According to GLLB-SC, IrN2 (P21/c) (-1.5% biaxial strain in the (100) plane) has a calculated direct band gap of 1.220 eV.
At the HSE12 level, CdLi2S2Se2Si (Cc, No. 9) (-0.75% biaxial strain in the (001) plane) shows a calculated direct band gap of 3.448 eV.